| Crystal | Case | Theory | Remark | Result |
|---|---|---|---|---|
| amorphous Al₂O₃ capped with amorphous HfO₂ | O vacancy with added H (charge +3; 1.2 Å into the amorphous HfO2 from the interface; nearest its centre are H at 0.0 Å, O at 1.0 Å and O at 1.8 Å) in a stack | PBEsol on HSE06 geometries | atoms' shifts narrowly missed their lab check; one small model of the interface; includes a wider rearrangement of the stack; atoms move off their sites; the passivant doesn't stay bonded at the defect | initial-state O 1s binding-energy shift caused by the defect (one atom 3.5 Å from the defect's centre, the higher in value of 2 sorts there) 0.61 eV; initial-state O 1s binding-energy shift caused by the defect (mean over 2 atoms 3.6 Å from the defect's centre, the lower in value of 2 sorts there) 0.27 eV; initial-state O 1s binding-energy shift caused by the defect (one atom 3.6 Å from the defect's centre, the higher in value of 2 sorts there) 0.44 eV |
| a-HfO₂ on monolayer WS₂ | interstitial H (charge +1; 0.5 Å into the amorphous HfO2 from the interface; nearest its centre are H at 0.0 Å, O at 1.0 Å and O at 2.3 Å) in a stack | PBEsol on HSE06+D3(BJ) geometries | atoms' shifts narrowly missed their lab check; one small model of the interface | initial-state O 1s binding-energy shift caused by the defect (one atom 3.1 Å from the defect's centre) 0.35 eV; initial-state Hf 4f binding-energy shift caused by the defect (one atom 3.1 Å from the defect's centre) -0.06 eV; initial-state S 2p binding-energy shift caused by the defect (one atom 3.3 Å from the defect's centre) 0.07 eV; initial-state O 1s binding-energy shift caused by the defect (one atom 3.3 Å from the defect's centre) 0.15 eV; initial-state O 1s binding-energy shift caused by the defect (one atom 3.5 Å from the defect's centre) 0.28 eV; initial-state O 1s binding-energy shift caused by the defect (one atom 3.7 Å from the defect's centre) 0.29 eV |
| amorphous Al₂O₃ capped with amorphous ZrO₂ | O vacancy (charge 0; 1.1 Å into the amorphous Al2O3 from the interface; nearest its centre are Al at 1.5 Å, Al at 1.7 Å and Zr at 2.0 Å) in a stack | PBEsol on HSE06 geometries | atoms' shifts narrowly missed their lab check; one small model of the interface | initial-state O 1s binding-energy shift caused by the defect (mean over 2 atoms 3.4 Å from the defect's centre) -0.18 eV; initial-state Al 2p binding-energy shift caused by the defect (mean over 2 atoms 3.4 Å from the defect's centre) -0.10 eV; initial-state O 1s binding-energy shift caused by the defect (one atom 3.5 Å from the defect's centre) 0.02 eV |
| amorphous InGaZnO₄ capped with amorphous Al₂O₃ | O vacancy with 2 N in place of 2 O beside it (charge +3; spin moment 1 μB; 0.5 Å into the amorphous Al2O3 from the interface; nearest its centre are N at 0.7 Å, N at 1.1 Å and Al at 2.0 Å) in a stack | PBEsol on HSE06 geometries | atoms' shifts narrowly missed their lab check; one small model of the interface; includes a wider rearrangement of the stack; an unsure alignment; atoms move off their sites | initial-state O 1s binding-energy shift caused by the defect (one atom 4.2 Å from the defect's centre) 0.95 eV |
| HfO₂ film on the Si(001) substrate | O vacancy with added H (charge +3; 0.5 Å into the amorphous HfO2 from the interface; nearest its centre are H at 0.0 Å, O at 1.0 Å and Si at 2.4 Å) in a stack | PBEsol on HSE06 geometries | atoms' shifts narrowly missed their lab check; one small model of the interface; includes a wider rearrangement of the stack; atoms move off their sites; the passivant doesn't stay bonded at the defect | initial-state O 1s binding-energy shift caused by the defect (one atom 1.0 Å from the defect's centre) 2.91 eV; initial-state Si 2p binding-energy shift caused by the defect (one atom 2.4 Å from the defect's centre) 0.12 eV; initial-state O 1s binding-energy shift caused by the defect (one atom 2.4 Å from the defect's centre) 0.57 eV; initial-state Si 2p binding-energy shift caused by the defect (one atom 2.6 Å from the defect's centre) 0.55 eV; initial-state Hf 4f binding-energy shift caused by the defect (one atom 2.7 Å from the defect's centre) 0.45 eV; initial-state O 1s binding-energy shift caused by the defect (one atom 3.0 Å from the defect's centre) 0.67 eV |
| SiO₂/4H-SiC (polar faces) | C dangling bond (backed by three Si) with added NH2 (charge +1; spin moment 1 μB; 0.6 Å into the amorphous SiO2 from the interface at the C face (000-1) of 4H-SiC; nearest its centre are N at 0.1 Å, H at 1.0 Å and H at 1.1 Å) in a stack | PBEsol on HSE06 geometries | atoms' shifts narrowly missed their lab check; one small model of the interface | initial-state O 1s binding-energy shift caused by the defect (one atom 3.3 Å from the defect's centre) 0.64 eV; initial-state Si 2p binding-energy shift caused by the defect (one atom 3.3 Å from the defect's centre) 0.61 eV; initial-state O 1s binding-energy shift caused by the defect (one atom 3.4 Å from the defect's centre) 0.49 eV; initial-state Si 2p binding-energy shift caused by the defect (one atom 3.4 Å from the defect's centre) 0.61 eV; initial-state Si 2p binding-energy shift caused by the defect (one atom 3.5 Å from the defect's centre) 0.53 eV; initial-state C 1s binding-energy shift caused by the defect (one atom 3.6 Å from the defect's centre) 0.58 eV |
| amorphous InGa₃Zn₂O₈ capped with amorphous HfO₂ | Ga vacancy with added H (charge -2; 3.0 Å into the amorphous InGa3Zn2O8 from the interface; nearest its centre are H at 0.4 Å, O at 1.2 Å and O at 1.9 Å) in a stack | PBEsol on HSE06 geometries | atoms' shifts narrowly missed their lab check; one small model of the interface; includes a wider rearrangement of the stack; an unsure alignment | initial-state O 1s binding-energy shift caused by the defect (one atom 1.2 Å from the defect's centre) 0.65 eV; initial-state O 1s binding-energy shift caused by the defect (one atom 1.9 Å from the defect's centre) -0.93 eV; initial-state O 1s binding-energy shift caused by the defect (one atom 2.3 Å from the defect's centre) -1.12 eV; initial-state Ga 2p binding-energy shift caused by the defect (one atom 2.4 Å from the defect's centre) 0.23 eV; initial-state O 1s binding-energy shift caused by the defect (one atom 2.5 Å from the defect's centre) -1.23 eV; initial-state Zn 2p binding-energy shift caused by the defect (one atom 2.6 Å from the defect's centre) -0.75 eV |
| amorphous In₂O₃ capped with amorphous HfO₂ | Al on In's site with added H (charge +3; 4.1 Å into the amorphous In2O3 from the interface; nearest its centre are O at 1.1 Å, Al at 1.6 Å and H at 1.6 Å) in a stack | PBEsol on HSE06 geometries | atoms' shifts narrowly missed their lab check; one small model of the interface; includes a wider rearrangement of the stack | initial-state O 1s binding-energy shift caused by the defect (one atom 1.1 Å from the defect's centre) 0.59 eV; initial-state O 1s binding-energy shift caused by the defect (one atom 2.1 Å from the defect's centre) -0.10 eV; initial-state O 1s binding-energy shift caused by the defect (one atom 2.5 Å from the defect's centre) 1.63 eV; initial-state In 3d binding-energy shift caused by the defect (one atom 2.8 Å from the defect's centre) 0.46 eV; initial-state O 1s binding-energy shift caused by the defect (one atom 2.8 Å from the defect's centre, the lower in value of 2 sorts there) 0.34 eV; initial-state O 1s binding-energy shift caused by the defect (one atom 2.8 Å from the defect's centre, the higher in value of 2 sorts there) 0.51 eV |
| amorphous SiO₂ capped with amorphous HfO₂ | interstitial H (charge -1; 2.3 Å into the amorphous SiO2 from the interface; nearest its centre are H at 0.0 Å, Si at 1.5 Å and O at 2.4 Å) in a stack | PBEsol on HSE06 geometries | atoms' shifts narrowly missed their lab check; one small model of the interface | initial-state O 1s binding-energy shift caused by the defect (one atom 2.4 Å from the defect's centre, the higher in value of 2 sorts there) -0.80 eV; initial-state O 1s binding-energy shift caused by the defect (one atom 2.6 Å from the defect's centre, the 3rd highest in value of 3 sorts there) -0.59 eV; initial-state O 1s binding-energy shift caused by the defect (one atom 2.6 Å from the defect's centre, the 2nd highest in value of 3 sorts there) -0.41 eV |
| Al₂O₃ on the cation-terminated In₀.₅Ga₀.₅As(001) surface | O vacancy (charge 0; at the interface; nearest its centre are O at 1.4 Å, Al at 1.8 Å and Ga at 1.9 Å) in a stack | PBEsol on HSE06 geometries | atoms' shifts narrowly missed their lab check; one small model of the interface; the alloy is an ordered stand-in; includes a wider rearrangement of the stack; its carriers may lie in a trap of the stack's own; atoms move off their sites | initial-state O 1s binding-energy shift caused by the defect (one atom 1.4 Å from the defect's centre) 0.83 eV; initial-state Al 2p binding-energy shift caused by the defect (one atom 1.8 Å from the defect's centre) 0.60 eV; initial-state Ga 2p binding-energy shift caused by the defect (one atom 1.9 Å from the defect's centre) -0.11 eV; initial-state O 1s binding-energy shift caused by the defect (one atom 2.3 Å from the defect's centre) 0.99 eV; initial-state In 3d binding-energy shift caused by the defect (one atom 3.1 Å from the defect's centre) 0.26 eV; initial-state O 1s binding-energy shift caused by the defect (one atom 3.2 Å from the defect's centre) 0.49 eV |
| monoclinic HfO2(010) between TiN(001) electrodes | Si on Hf's site (3.1 Å into the monoclinic HfO2(010) from the electrode's outer plane; nearest its centre are Si at 0.0 Å, O at 1.6 Å and O at 1.6 Å) in a stack | PBEsol on r²SCAN geometries | atoms' shifts narrowly missed their lab check; one small model of the interface; the stack has a lower, rebuilt form; includes a wider rearrangement of the stack | initial-state O 1s binding-energy shift caused by the defect (one atom 3.4 Å from the defect's centre, the higher in value of 2 sorts there) 0.37 eV; initial-state Ti 2p binding-energy shift caused by the defect (one atom 3.5 Å from the defect's centre) -0.08 eV; initial-state Hf 4f binding-energy shift caused by the defect (one atom 3.5 Å from the defect's centre) 0.29 eV |
| GeO₂ film on the Ge(001) substrate | interstitial H (charge -1; 1.0 Å into the amorphous GeO2 from the interface; nearest its centre are H at 0.0 Å, O at 1.0 Å and Ge at 2.0 Å) in a stack | PBEsol on HSE06 geometries | atoms' shifts narrowly missed their lab check; one small model of the interface; includes a wider rearrangement of the stack; atoms move off their sites; the H stays a proton, with its electrons on the stack's own atoms | initial-state O 1s binding-energy shift caused by the defect (one atom 1.0 Å from the defect's centre) 0.50 eV; initial-state Ge 2p binding-energy shift caused by the defect (one atom 2.0 Å from the defect's centre) -1.15 eV; initial-state Ge 2p binding-energy shift caused by the defect (one atom 2.5 Å from the defect's centre) 0.17 eV; initial-state O 1s binding-energy shift caused by the defect (one atom 2.6 Å from the defect's centre) -0.33 eV; initial-state Ge 2p binding-energy shift caused by the defect (one atom 2.6 Å from the defect's centre) -0.09 eV; initial-state O 1s binding-energy shift caused by the defect (one atom 3.0 Å from the defect's centre, the 3rd highest in value of 3 sorts there) -0.62 eV |